Simulation summary

When BaO6STe (P21, No. 4) is calculated with r2SCAN, the calculated E_g^dir is 2.84 eV.
We ran HSE06 on cesium indium telluride (CsInTe2) (I4/mcm, No. 140) and found that its calculated E_g^dir is 2.42 eV.
When (NH4)2K3Al4TaF22 (P1) is calculated with HSE06, the calculated E_g^dir is 6.70 eV and the density ρ is 2.95 g/cm3.
We ran HSE06 on Ni(SH)Br (Pmn21) and found that its calculated E_g^dir is 2.75 eV.
When SbSe4Si (P-1, No. 2) is calculated with r2SCAN+rVV10, the calculated E_g^dir is 1.40 eV.
We ran HSE06 on Ta2VO6 (Pbcn) and found that its calculated E_g^dir is 2.04 eV.
We ran HSE06 on ordered Hg0.5Cd0.5SiP2 (I-4, No. 82) and found that its calculated E_g^dir is 2.02 eV, its density ρ is 4.84 g/cm3 and its decomposition energy (negative if stable) is 0 meV atom⁻¹.
We ran r2SCAN+rVV10 on bismuth copper titanium oxide (BiCuTiO4) (P3, No. 143) and found that its calculated E_g^dir is 1.49 eV.
We ran r2SCAN+rVV10 on Bi3GaSe6 (Pnma) and found that its calculated E_g^dir is 1.24 eV.
When LiNiOF (Pmc21) is calculated with r2SCAN+U, the calculated E_g^dir is 1.65 eV.
When Mg2Si2Te5S (P2) is calculated with HSE06, the calculated E_g^dir is 1.75 eV and the calculated E_g^SOC is 1.70 eV.
When LiAlH4 (LAH) (P2/c, No. 13) is calculated with HSE06, the calculated E_g^dir is 5.04 eV.
When AcBiThO6 (Imm2) is calculated with HSE06, the calculated E_g^dir is 0.86 eV.
When BaGa2GeTe5 (Pc, No. 7) is calculated with r2SCAN, the calculated E_g^dir is 0.81 eV.
We ran HSE06+D3 on ordered InSb0.75As0.25 (P-43m, No. 215) and found that its calculated E_g^dir is 0.43 eV, its density ρ is 5.87 g/cm3 and its decomposition energy (negative if stable) is 17 meV atom⁻¹.
When MoBr2 (P21/c) is calculated with r2SCAN+U+rVV10, the calculated E_g^dir is 1.95 eV.
We ran r2SCAN on zinc titanium oxide (Zn2Ti3O8) (P3, No. 143) and found that its calculated E_g^dir is 3.91 eV.
When yttrium titanium nitride (Y2Ti3N6) (C2/m, No. 12) is calculated with r2SCAN, the calculated E_g^dir is 1.01 eV.
We ran HSE06 on I6MgTe2 (Fddd, No. 70) and found that its calculated E_g^dir is 1.15 eV and its calculated E_g^SOC is 1.06 eV.
We ran HSE06 on calcium gallium zirconium nitride (Ca2GaZr2N5) (P3m1, No. 156) and found that its calculated E_g^dir is 2.43 eV and its calculated E_g^SOC is 1.73 eV.
We ran r2SCAN on silver bismuth tin oxide (Ag2BiSnO6) (C2, No. 5) and found that its calculated E_g^dir is 0.25 eV.
We ran r2SCAN+rVV10 on Al2As4BeGe2 (C2, No. 5) and found that its calculated E_g^dir is 0.71 eV.
We ran HSE06 on Br2I3La2 (P21/m, No. 11) and found that its calculated E_g^dir is 0.95 eV and its calculated E_g^SOC is 0.87 eV.
We ran r2SCAN+rVV10 on CdBr2 (cadmium(II) bromide) (I41/amd, No. 141) (spin-restricted) and found that its calculated E_g^dir is 3.14 eV. Experimentally, CdBr2 (R-3m) has a band gap of 4.47 eV.